DFT results

CaAl₅ intermetallic [P6/mmm, #191] | r²SCAN | volume 19.7 Å³/atom
Ba₂UO₅ (barium uranium oxide) [C2/c, #15] | HSE06 | theoretical band gap 4.15 eV
NaPtGaO₄ (sodium platinum gallium oxide) [Imma, #74] | DD-r²SCANH with spin-orbit coupling | excess of the least direct gap over the band gap by DD-r2SCANH 0.00 eV
calcite-type iron(III) borate [R-3c, #167] | HSE06 with independent particles, at long wavelengths | long-wave birefringence by independent particles on HSE06's bands 0.054 | long-wave refractive index by independent particles on HSE06's bands 1.99; vs measured: refractive index 2.1 (calcite type, single crystal, at 525 nm)
Ba₉In₄ intermetallic [I4/m, #87] | r²SCAN, for the best-conducting or the mean polarisation (remark: above a zero of ε1 at 0.60 eV that is too damped to count) | energy of the lowest plasmon for the best-conducting or the mean polarisation 8.15 eV
anti-ThCr2Si2-type BiLa₂O₂ | r²SCAN | energy of formation -2.93 eV/atom
LiNb₂O₅ (lithium niobium oxide) [P1, #1], (10-1) surface plane | r²SCAN | surface energy 0.88 J/m2
AgHg2InS4 [Pmn21] | a switching path (energies and Berry phases in r²SCAN) | ideal switching field 21.0 MV/cm
Ba₅Bi₃O₁₁ (barium bismuth oxide) [Amm2, #38], (102) surface plane | r²SCAN+rVV10 | surface energy 0.46 J/m2
scheelite strontium tungsten oxide | derived from AMSET without the carriers' screening of phonons (r²SCAN's bands fitted to HSE06's, with spin-orbit coupling), and from the phonons' Boltzmann equation (r²SCAN) | peak figure of merit with electrons at 900 K for the lattice scaled from 300 K 0.106
TiNb₃O₆ (titanium niobium oxide) [R-3, #148] | strained cells' stresses (r²SCAN) | longitudinal modulus, as AMSET was given it 270 GPa
La4Bi2O9 [P1], (101) surface | r²SCAN | surface energy 0.50 J/m2
ordered Hf₀.₂₅Zr₀.₇₅N [Pm-3m, #221] | r²SCAN | density 8.84 g/cm³ | energy above competing phases 40 meV/atom | cohesive energy 7.24 eV/atom | states at Fermi level 0.32 per eV per atom
SnCdGeAsP [P1, #1] | HSEsol | net moment 0.00 μB/atom
La₂Ni₃Ga intermetallic [R-3m, #166] | r²SCAN | volume 17.6 Å³/atom
LuAP (lutetium orthoaluminate) | r²SCAN | lattice thermal conductivity along a at 300 K by the Boltzmann equation in r2SCAN 10.37 W/(m K) | lattice thermal conductivity along b at 300 K by the Boltzmann equation in r2SCAN 11.55 W/(m K) | lattice thermal conductivity along c at 300 K by the Boltzmann equation in r2SCAN 11.40 W/(m K) | free path beyond which half of the heat is carried at 300 K by the Boltzmann equation in r2SCAN 93.0 nm | mean lattice thermal conductivity with one isotope of each element at 300 K by the Boltzmann equation in r2SCAN 11.14 W/(m K) | share of the heat-carrying phonons' scattering that is by four-phonon collisions at 300 K by the Boltzmann equation in r2SCAN 6.0 %; vs measured: thermal conductivity 11 W/(m K) (perovskite, single crystal, undoped, approximate literature average)
Ag2SiP2 [I-42d] | G0W0 with spin-orbit coupling | theoretical band gap 0.54 eV
Zn2GaO2N [Cmc21], (100) surface | r²SCAN | ionization energy 5.74 eV
Ca₂PrSi₄ (calcium praseodymium silicide) [Immm, #71] | r²SCAN | bulk modulus 70 GPa
Ta₆Sr₃Si₄O₂₆ [P-62m, #189], temperature: 300 | Boltzmann equation in the hybrid HSE06 | mean lattice thermal conductivity at 300 K by the Boltzmann equation in HSE06 1.39 W/(m K) | lattice thermal conductivity in its worst direction at 300 K by the Boltzmann equation in HSE06 1.05 W/(m K) | ratio of the best direction's lattice thermal conductivity to the worst's at 300 K by the Boltzmann equation in HSE06 1.96 | mean width of the phonons, as a share of their frequency, at 300 K by the Boltzmann equation in HSE06 7.44 % | share of the lattice thermal conductivity that is tunnelling between modes at 300 K by the Boltzmann equation in HSE06 56.36 %
PdSnF6 [R-3] | r²SCAN | density 4.99 g/cm³ | energy above competing phases -58 meV/atom | cohesive energy 3.81 eV/atom
ordered Sr₀.₂₅Ca₀.₇₅O [Cmmm, #65], temperature: 600 | Boltzmann equation in r²SCAN | mean lattice thermal conductivity in r2SCAN at 600 K 4.37 W/(m K) | lattice thermal conductivity in its worst direction at 600 K by the Boltzmann equation in r2SCAN 3.93 W/(m K) | ratio of the best direction's lattice thermal conductivity to the worst's at 600 K by the Boltzmann equation in r2SCAN 1.22 | mean width of the phonons, as a share of their frequency, at 600 K by the Boltzmann equation in r2SCAN 6.37 % | share of the lattice thermal conductivity that is tunnelling between modes at 600 K by the Boltzmann equation in r2SCAN 11.19 %
SrCo₂As₂O₈ [P-3, #147] | PBEsol+DMFT at 600 K with no U on the anions, paramagnetic, at long wavelengths | long-wave refractive index by DMFT 1.761
Tb3RhGe3 [C2/m] | r²SCAN | density 8.88 g/cm³ | energy above competing phases 2 meV/atom | states at Fermi level 0.46 per eV per atom
Fe₃Pd₁₃ intermetallic [Amm2, #38] | r²SCAN | largest atomic moment 3.56 μB | magnetisation 0.72 T | size of the spin polarisation at Fermi level 61 % | lead of parallel spins over the best other order 58 meV per magnetic atom
Te₂SeO₇ [Pmn2₁, #31] | HSE06 | theoretical least direct gap 4.62 eV
Ni₅Zn₂Ge (nickel zinc germanide) [I4/mmm, #139] | r²SCAN | theoretical band gap 0.00 eV
IrGa₂ intermetallic [Cmcm, #63] | r²SCAN+rVV10 | theoretical band gap 0.00 eV
PuNi₂Ge₂ (plutonium nickel germanide) [I4/mmm, #139], gap: HSE06, wavelength: 248, period: 100, width: 30, height: 225 | r²SCAN, with independent particles | film's refractive index n at 248 nm 2.47 | film's extinction coefficient k at 248 nm 1.85
Ca3LaGe2 [Pmc21] | PBEsol | energy of formation -0.61 eV/atom
MnFe₂B₄ (manganese iron boride) [Immm, #71] | r²SCAN | energy of formation -0.27 eV/atom
PtSbP [Pbca, #61] | HSE06+D3 | theoretical least direct gap 1.03 eV | density 10.43 g/cm³